{"compound": "hydroxylated monoclinic HfO2(-111), with 2.3 terminal OH, 2.3 bridging OH and 2.3 H2O per nm²", "system": "reaction O-H* + InMe3 → O-InMe2* + CH4 (first ligand exchange), 1.31 nm² cell", "method": "ωB97M-V//r2SCAN+rVV10", "remark": "r2SCAN+rVV10 missed its lab check on barriers; other bonds change too", "ΔE‡ (from the adsorbed state) [eV]": 0.74, "max(E_j − E_i) over all states i and later states j of the reaction path, including the desorbed state [eV]": 0.74}
{"compound": "hydroxylated α-cristobalite SiO₂(101) with 4.9 single silanols per nm²", "system": "reaction O-Zr(NMe2)3* + OH → O-Zr(NMe2)2(NMeCH2)* + H2O (hydrogen abstraction by a radical; following O-H* + Zr(NMe2)4 → O-Zr(NMe2)3* + HNMe2; the grafted Zr is bonded to one O and one OH of the surface), slab model with a 1.63 nm² lateral cell", "method": "HSE06-D3(BJ)//r2SCAN+rVV10", "remark": "not checked against measurements; no saddle was found; the starting surface has a lower form", "max(E_j − E_i) over all states i and later states j of the reaction path, including the desorbed state [eV]": 0.21}
{"compound": "otherwise unpassivated Ge(001)-(2×1)", "system": "reaction SnH2* → SnH* + H* (decomposition of an adsorbed fragment; the group's H moves to a surface Ge atom that is bonded to its site) bridging neighbouring atoms of two dimers in one row (Ge and Ge), slab model with a 2.56 nm² lateral cell", "method": "transition-state theory on HSE06-D3(BJ)//r2SCAN+rVV10", "remark": "r2SCAN+rVV10 missed its lab check on barriers; a state with two lone dangling bonds may have a lower, spin-polarized form; the surface rearranged as it relaxed", "log10 of the rate constant in s⁻¹ at 300 °C": 6.9, "log10 of the rate constant in s⁻¹ at 400 °C": 7.7, "log10 of the rate constant in s⁻¹ at 500 °C": 8.4}
{"compound": "non-crystalline In-Zn oxide of metal composition In:Zn = 1:1", "system": "O atom (bonded to 1 In and 3 Zn; 3.05 Å from the defect) at interstitial H (charge -1; as H on metal; nearest metals Zn at 1.6 Å, In at 2.0 Å, In at 2.7 Å, Zn at 2.7 Å and Zn at 2.8 Å)", "method": "DFT-r2SCAN", "remark": "not checked against measurements; a learned potential made the glass; usually not the lowest form at this charge; includes a lasting rearrangement of the glass; without the cell's charged background, about 0.2 eV higher per unit of positive charge; with the core hole its sign may differ", "initial-state O 1s binding energy relative to the average for oxygen in the defect-free film [eV]": -0.28, "O 1s binding energy shift in the initial-state approximation, relative to the same atom without the defect [eV]": 0.03}